Computed values

Formula; Space group; System; Theory; Remark; Computed band gap Eg [eV]
ordered AlTe0.5Se0.5; P-3m1; -; evGW0@r2SCAN; -; 1.9
Br4Cl2Cs2S; I4/mmm; -; SCAN; -; 1.6
CdCsP2Tl; C2/m; in the unit cell of CsCdInP2; r2SCAN+D3(BJ); -; 0.4
AlGaInP3; P3m1; in the unit cell of InGaAlAs3; PBEsol; -; 0.5
MoNb3Si2; Fmm2; -; r2SCAN; -; 0.0
Co4In3Ni3; P3m1; -; HSE06; doubtful: it relaxed to a cell whose proportions differ from the given one's by over 8%; 0.0
C5Ti2WZr2; R-3m; under an applied pressure of 12 GPa; HSE12s; -; 0.0
Mg4ScSe5; I4/mmm; -; r2SCAN; -; 0.0